Simulation summary

Calculations on tistarite (dititanium trioxide) with GGA-PBE yield a lattice constant a of 5.105 angstrom and a unit-cell edge length c of 14.02 angstrom. In the lab, it shows a = 5.155, c = 13.61 Å (corundum).

With GGA-PBEsol, we obtain for potassium-site barium in muriate of potash (Pm3̄m, No. 221) (1/16 substitution) a M_tot per cell of 0.926 Bohr magnetons and a largest atomic spin magnetic moment of 0.459 Bohr magnetons.

With GGA-PBEsol, we obtain for a B19 PtTi(100) slab (9.3 Å thin film) a density of states N(E) averaged over approximately E_F ± 0.2 eV of 1.231 states/eV per atom.

With r²SCAN, we obtain for Sn₃VO₈ (Immm, No. 71) a lattice constant a of 6.318 angstrom, a b-axis length of 6.625 angstrom, a unit-cell edge length c of 6.637 angstrom, a density of 6.397 g cm⁻³, a mean nearest-neighbour distance of 1.986 angstrom and an average bond length from Sn to its 6 closest atoms of 2.061 angstrom.

Calculations on B₂PN (P4̄m2, No. 115) with PW91 yield a computed maximum gap around the Fermi energy of 0.566 eV and a computed E_gap (HOMO-LUMO) of 0.566 eV.

Calculations on In2SbAs (P-4m2) with PBE+D3(BJ) yield an atomic volume of 32 Å³/atom.

Calculations on Nb₅Ti₂ (C2/m, No. 12) with GGA-PBE yield a computed energy gap of 0.0 eV.

Calculations on Al₂CdTe₄ (I4₁/amd, No. 141) with GGA-PBE yield a computed maximum gap around the Fermi energy of 0.582 eV and a computed E_gap (HOMO-LUMO) of 0.582 eV.

With PW91, we obtain for ReMo₃S₄Se₄ (Pm, No. 6) a density of states N(E) averaged over approximately E_F ± 0.4 eV of 0.241 states/eV per atom.

Calculations on the (110) surface of Na4H3F (P4/mmm) (4.7 Å film) with GGA-PBEsol yield a z_max − z_min of the slab's atomic positions of 2.446 angstrom and a minimum atomic pair distance r_min of 2.302 angstrom.

Calculations on sulfur-site phosphorus (next to 3 Mo) in ordered W₀.₅Mo₀.₅SSe (P3m1, No. 156) (-1.5% biaxial strain in the (0001) plane, 1/8 doping) with PET-OMat-S+D3(BJ) (machine-learned potential) yield a substitutional energy of 1.5 eV.

With rev-vdW-DF2, we obtain for an AlBN₂(112̄0) slab (R3m, No. 160) (7.2 Å thin film) (remark: doubtful: it includes the strain energy of another functional's geometry) an E_surf of 1.4 J/m².

Calculations on Ba2LaTaO6 (C2/m) with GGA-PBEsol yield a lattice constant a of 10.45 angstrom, a b-axis length of 6.045 angstrom, a unit-cell edge length c of 6.131 angstrom, a density of 7.237 g cm⁻³, a mean nearest-neighbour distance of 2.169 angstrom and an angle between the a and c axes of the conventional cell of 125.1 degrees.

With SevenNet-l3i5 (machine-learned potential), we obtain for the (100) surface of BaCuTeF (P4/nmm) (6.5 Å film) an E_surf of 0.3 J/m².

With r²SCAN, we obtain for a neutral rubidium vacancy in PdRbCsCl₆ (F4̄3m, No. 216) (36-atom supercell, referenced to the pure elements) a formation energy of 6.1 eV.

Calculations on Cd₃SrF₈ (Pm3̄m, No. 221) with GGA-PBEsol yield a density of 5.789 g cm⁻³, a mean nearest-neighbour distance of 2.364 angstrom, a lattice constant a of 5.490 angstrom, an average bond length from Cd to its 8 closest atoms of 2.357 angstrom and an average bond length from Sr to its 8 closest atoms of 2.440 angstrom.